[HSE06] (100)-oriented tetragonal Fe2LuSi2 surface (I4/mmm), slab thickness = 3.9 Å: net magnetization = 0.98 Bohr magnetons per atom
[HSE06] Mg2CuGaSe4 (I-42m), Cl substituting for Se, 1 in 20: unit-cell parameter a = 5.825 Å, lattice constant c = 11.58 Å, doped-site bond distance d_avg, averaged over the 4 nearest neighbours = 2.722 Å, volumetric strain based on volume per atom = 1.124 %
[MS-PBEl] B2 CoAl (Pm-3m), Ni substituting for Co, 1 in 16 (remark: doubtful: it includes the strain energy of another functional's geometry): substitutional energy = 0.19 eV
[r²SCAN+rVV10] rhombohedral CrCl3 (R-3), sheet, 2 layers: net magnetization = 0.75 Bohr magnetons per atom